Q: What does r2SCAN give for TaV2Pt (P4_2/mmc, #131)?
A: The colour parameter L* is 84, the CIELAB a* is -1, the CIELAB b* is 2 and the C* is 2.

Q: What does r2SCAN give for Hf2Zr2Ni2In5 (P2/m)?
A: The colour parameter L* is 77, the CIELAB a* is 0.00, the CIELAB b* is 1 and the C* is 1.

Task: estimate the r²SCAN+rVV10 result for La4Te2S3 (Cmce, #64).
Answer: colour parameter L* 55, CIELAB a* -4, CIELAB b* -9 and C* 9

Q: What does r2SCAN give for Er3Pt4 (R-3)?
A: The colour parameter L* is 79, the CIELAB a* is -2, the CIELAB b* is 5 and the C* is 6.